Computed values

Ca3CTe (Pm-3m), -2.25% [001] uniaxial strain by TPSS -> volume 25.1 Å³ per atom